DFT results

1. cubic GeMn$_{8}$Ru$_{4}$Si$_{3}$ (P-43m, #215): rev-vdW-DF2 (remark: doubtful: it includes the strain energy of another functional's geometry) energy of mixing from Mn2RuSi and Mn2RuGe in the F-43m structure 2.033 meV/atom